Calculated properties

1. 4H-SiC, H_i center, net spin 1 μB at charge 0 and 0 μB at charge -1, in a metastable form at charge -1: HISS + one-dimensional multiphonon theory with HSE06 coupling (remark: one charge is never the lowest (negative U); from an extrapolated curve; other routes probably dominate; such values missed their lab check badly, and real capture can be far faster) direct non-radiative multiphonon capture cross-section for holes at 300 K, defect initially in charge state -1 1.3e-19 cm²
2. Al on the Hf sublattice at the 180° domain boundary on (100) in polar orthorhombic Hf0.5Zr0.5O2 (Pca2_1, No. 29), with the tetragonal pattern reversed and the polar layers in register, cations ordered in planes that alternate along c, charge -1, defect at (0, 0, 0) of the non-polar parent's cell, one defect per 51 Å² of wall, wall moving with oxygen crossing the cation plane: r2SCAN on r2SCAN+rVV10 geometries (remark: not checked against measurements; the wall slides freely from some places; uncorrected for its images' field, which can attract the wall) highest overall energy barrier for domain-wall motion past the defect in the easier direction 0.358 eV, E_a for domain-wall motion past the defect (overall, hard direction) 0.526 eV
3. NH2/NH-terminated amorphous Si3N4 (4.3 NH2/nm², 4.3 NH/nm²), reaction N-H* + HfCp(NMe2)3 → N-Hf(C5H5)(NMe2)2* + HNMe2 (HfCp(NMe2)3 = (cyclopentadienyl)tris(dimethylamido)hafnium) at a full inhibitor layer of 1,2,4-triazole (bound by triazole + NH2* → C2H2N3* + NH3; 3.4 per nm²), less one molecule per cell,, 1.16 nm² cell: optB88-vdW//r2SCAN+rVV10 (remark: not checked against measurements; its edge-sharing tetrahedra may be unusually reactive; one patch of a glass that a learned potential made; the slab has a lower form) ΔE_r for forming the adsorbed products from the non-interacting reactants 0.01 eV, ΔE_r for non-interacting reactants going to non-interacting products -0.07 eV
4. IrAl in Pm-3m, slip by [001] on (110), under 3% compressive strain along the plane's normal, counting the work against that constant stress: RPBE on r2SCAN geometries (remark: not checked against measurements; the true top may lie between two points) unstable stacking fault energy γ_usf with in-plane relaxation also allowed 1013 mJ/m²
5. gadolinium-doped wurtzite AlN (8.33% of cation sites), (0001) film at -1% biaxial strain, one quasi-random Al44Gd4N48 cell, single domain: DFT-PBEsol (remark: not checked against measurements) e33 1.50 C/m², e31 -0.71 C/m², e15 -0.44 C/m², effective thin-film piezoelectric coefficient e31,f -1.24 C/m²
6. Al at the coincidence interface of Mo(110) with N-terminated wurtzite AlN(000-1), substituting on the most open Mo site, one solute atom per 0.84 nm², matched at 6:5 surface cells, rotated by 19.5°, AlN strained by 1.4% and -0.6%: DFT-r2SCAN (remark: not checked against measurements; an idealized interface, with no sites tried inside the AlN) segregation energy ΔE_seg from a bulk Mo substitutional site (negative if bound) 0.04 eV
7. t-phase HfO2 (P42/nmc) with 6.25% In (cation-site basis) and 1.56% compensating O vacancies (O-site basis), clamped to the polar phase's (111) plane at -2% biaxial strain, in its own lowest orientation, one quasi-random Hf30In2O63 cell: r2SCAN+rVV10 (remark: the tetragonal cell is distorted, and is tetragonal only on average) average dynamical charge of In, Born (transverse) 3.55 e, average dynamical charge of Hf, Born (transverse) 5.08 e, average dynamical charge of O, Born (transverse) -2.53 e
8. electron-impact ion-pair formation from gas-phase Pd(CO)3 producing Pd(CO)2⁻ and CO⁺: PBE0-D3(BJ)//ωB97X-D3(BJ) (remark: not checked against measurements) reaction threshold energy from thermochemistry at 0 K 14.12 eV
9. amorphous SiO2 surface with an OH density of 4.1 nm⁻², reaction O-H* + Si(nPr)Cl3 → O-SiCl3* + C3H8 (first ligand exchange), 1.45 nm² cell: transition-state theory on r2SCAN+rVV10 (remark: this method missed its lab check on barriers; one patch of a glass that a learned potential made) log10[k(300 °C)/s⁻¹], starting from the adsorbed state -5.2, log10[k(400 °C)/s⁻¹], starting from the adsorbed state -2.6
10. the gas-phase dissociation Nb(NMe2)5 → Nb(NMe2)4 + NMe2: r2SCAN-D4//ωB97X-D3(BJ) (remark: not checked against measurements) bond dissociation energy (BDE) at 0 K 2.12 eV
11. amorphous InGaZnO4 (cooled at 3 K/ps), O atom (bonded to 1 In and 2 Ga at 1.83 to 2.23 Å), defect-free, quenched sample 2: HSE06 on r2SCAN geometries (remark: such values missed their lab check; a learned potential made the glass) ¹⁷O quadrupolar coupling constant C_Q 4.57 MHz
12. structural model 4 of SiO2 on (001)-oriented Si, Si atom (bonded to 4 O at 1.60 to 1.63 Å; 3.0 Å from the defect's centre; 5.7 Å into the amorphous SiO2 from the interface) at a Si dangling bond (backed by three O) (charge 0; spin moment 1 μB; 3.3 Å into the amorphous SiO2 from the interface) in a stack: r2SCAN ΔSCF on HSE06 geometries (remark: atoms' shifts narrowly missed their lab check; one small model of the interface; the mean of any spin-split line; the frozen core made Si's shifts 12% too large in test molecules) Si 2p chemical shift relative to the same atom in the absence of the defect -0.03 eV